Calculated properties

According to r2SCAN molecular dynamics, one impact of a neutral 4 eV Xe atom on clean Pt(111) (impact at 45° to the surface normal on a slab at 0 K, incoming line at perpendicular distances of 0.92 and 1.05 Å from two uppermost Pt atoms) (remark: not checked against measurements; one trajectory, not a mean) has a kinetic energy of the reflected Xe of 2.15 eV, a share of its energy that the reflected Xe keeps of 53.8 %, an exit angle of the reflected Xe (from the normal) of 46 degrees and a scattering angle of the reflected Xe (from its incident direction) of 89 degrees.